Computed values

| Formula | Functional | Remark | Free energy of adsorption with harmonic vibrational contributions at 200 °C and 10 Pa [eV] | Free energy of adsorption with harmonic vibrational contributions at 300 °C and 10 Pa [eV] | Free energy of adsorption with harmonic vibrational contributions at 400 °C and 10 Pa [eV] |
|---|---|---|---|---|---|
| CH3CH2CH2CH3* on Mo(110) | r2SCAN+rVV10//rev-vdW-DF2 | the same calculation in rev-vdW-DF2 missed its lab check on binding energies | 0.51 | 0.74 | 0.96 |